When Ga4ZrHf2 (I4/mmm) is calculated with r2SCAN meta-GGA, the ratio of absorption cross-section to particle volume for a small sphere suspended in water at wavelengths of 400 to 700 nm is 11 μm²/μm³ and the ratio of absorption cross-section to particle volume for a small sphere suspended in water at wavelengths of 700 to 1350 nm is 6.1 μm²/μm³.
When La(BF4)3 (P63/m) is calculated with r2SCAN meta-GGA, the hull distance is 0.0 meV atom⁻¹, the atomization energy per atom is 5.50 eV/atom and the theoretical density is 3.13 g/cm³.
When MgKPO4 (P21/c) is calculated with r2SCAN meta-GGA, the electron effective mass at 19° from the normal to the ab plane is 0.51 m_0 and the effective electron mass m*e (⊥ to that direction) is 0.54 m_0.
We ran r²SCAN+rVV10 on ThPbK2S4 (P2/m) and found that its Bader volume averaged over K sites is 21.3 Å³, its Bader volume averaged over Pb sites is 25.0 Å³, its Bader volume averaged over Th sites is 21.3 Å³ and its Bader volume averaged over S sites is 34.0 Å³.